{"formula": "Ca2AgO6At", "sg": "R3, no. 146", "case": "V(Ag)^0 center, supercell of 40 atoms", "xc": "r²SCAN", "remark": "doubtful", "calculated widest gap near the Fermi level [eV]": 0.307}
{"formula": "(10-10) CaTaN2 surface", "sg": "R-3m, no. 166", "case": "thickness t = 4.5 Å", "xc": "r2SCAN+SOC", "surface energy [J/m²]": 2.63}
{"formula": "W2Mo2GeSi7", "sg": "Cm", "case": "neutral Mo vacancy, 36-atom cell, from the pure elements", "xc": "HSE", "remark": "doubtful: it includes the strain energy of another functional's geometry", "formation energy [eV]": 3.91}
{"formula": "Pt2Al3", "sg": "P-3m1, no. 164", "case": "W(Pt) center, 1 out of 18", "xc": "SCAN", "density of states within about 0.4 eV of the Fermi level [states/eV per atom]": 0.287}
{"formula": "ordered Ba1.5Ca0.5SrFeO6", "sg": "P-4, no. 81", "xc": "vdW-DF", "remark": "doubtful: it includes the strain energy of another functional's geometry", "formation energy [eV per atom]": -2.35}
{"formula": "(100) AuCuZn2 surface", "sg": "Pmmn, no. 59", "case": "thickness t = 11.0 Å", "xc": "r²SCAN", "density of states within about 0.2 eV of the Fermi level [states/eV per atom]": 0.320}
{"formula": "Cu2MoWO7", "sg": "P-1, no. 2", "xc": "r²SCAN", "volume [Å³ per atom]": 12.2}
{"formula": "CaRh3Sn2", "sg": "P6mm, no. 183", "case": "Sn(Rh)^0 center, supercell of 36 atoms", "xc": "r²SCAN", "density of states within about 0.4 eV of the Fermi level [states/eV per atom]": 0.389}
{"formula": "(001) NbIr surface", "sg": "Pmma, no. 51", "case": "thickness t = 4.8 Å", "xc": "r²SCAN", "calculated band gap [eV]": 0.00, "experiment": "bulk NbIr (phase not stated): band gap = 0 eV (a metal, no gap)"}
{"formula": "Rh4Pd", "sg": "Immm, no. 71", "xc": "GGA-PBEsol", "formation energy [eV per atom]": 0.05}
{"formula": "Ge6Si5C3", "sg": "Cm, no. 8", "case": "B(C) center (next to 4 Ge), 1 out of 6", "xc": "GFN1-xTB (tight binding)", "density of states within about 0.4 eV of the Fermi level [states/eV per atom]": 0.175}
{"formula": "RbPS3", "sg": "Immm", "case": "As substituting for P, 1 in 8", "xc": "GGA-PBEsol", "substitution energy [eV]": 1.18}
{"formula": "HfZrMoN3", "sg": "P-6m2, no. 187", "case": "V(Mo)^0 center, 48-atom cell, chemical potentials of the pure elements", "xc": "r²SCAN", "formation energy [eV]": 0.15}
{"formula": "ScAsTe", "sg": "P4/nmm, no. 129", "case": "Si(As) center, 1 out of 8", "xc": "GGA-PBEsol", "remark": "doubtful", "substitution energy [eV]": 0.51}
{"formula": "(100) Pt6Ni5Al surface", "sg": "C2/m, no. 12", "case": "thickness t = 6.5 Å", "xc": "BEEF-vdW", "net magnetic moment [μB per atom]": 0.40}
{"formula": "Ti2Pd2GaSb", "sg": "I-42d", "xc": "HSE", "mean electron effective mass [electron masses]": 0.78}
{"formula": "fluorite-type CoSi2", "sg": "Fm-3m", "xc": "r²SCAN", "density of states within about 0.4 eV of the Fermi level [states/eV per atom]": 0.339}
{"formula": "ordered Zr0.375Ti0.625N", "sg": "R-3m, no. 166", "case": "O(N) center (site 1 of 4), dopant: O, 12.5%", "xc": "r²SCAN", "density of states within about 0.4 eV of the Fermi level [states/eV per atom]": 0.402}
{"formula": "Ba2Pt2In", "sg": "C2/c", "case": "(010) surface, 9.3 Å film", "xc": "HSE", "calculated band gap [eV]": 0.00}
{"formula": "Cd4Zn2S3Te3", "sg": "P3m1, no. 156", "case": "Hg(Cd) center (site 2 of 4), 1 out of 12", "xc": "HSE", "calculated widest gap near the Fermi level [eV]": 0.893, "calculated gap between filled and empty levels [eV]": 0.893}
{"formula": "ordered In0.5GaAl0.5O3", "sg": "R-3, no. 148", "case": "V(Al)^0 center, 40-atom cell, chemical potentials of the pure elements", "xc": "GGA-PBEsol", "formation energy [eV]": 12.48}
{"formula": "CoCu", "sg": "R-3m, no. 166", "xc": "EAM (force field)", "volume [Å³ per atom]": 11.5}
{"formula": "InGa7AsSb7", "sg": "R3m", "case": "neutral Ga vacancy (site 2 of 7), 48-atom cell", "xc": "HSE", "calculated gap between filled and empty levels [eV]": 0.000}
{"formula": "NbSe2", "sg": "P63/mmc", "case": "Cu substituting for Nb (site 2 of 2), 1 in 12", "xc": "rVV10", "substitution energy [eV]": 3.47}